1. cinnabar-type HgSe, (10-10) surface plane, 9.8 Å film: r²SCAN+rVV10 (remark: doubtful: it includes the strain energy of another functional's geometry) surface energy γ 0.46 J m-2